formula & case & functional & remark & log10 of the rate constant of the forward reaction in s⁻¹ at 200 °C & log10 of the rate constant of the forward reaction in s⁻¹ at 300 °C & log10 of the rate constant of the forward reaction in s⁻¹ at 400 °C & common logarithm of the rate constant of the back reaction in s⁻¹ per site, at 300 °C and unit coverages \\
\hline
reaction HI* → H* + I* on Ru(0001) precovered with 1.9 (MeCp) per nm² & 1.59 nm² cell & harmonic transition-state theory on r2SCAN+rVV10//rev-vdW-DF2 & the same calculation in rev-vdW-DF2 missed its lab check on clean surfaces' barriers & 10.4 & 10.8 & 11.1 & -11.6 \\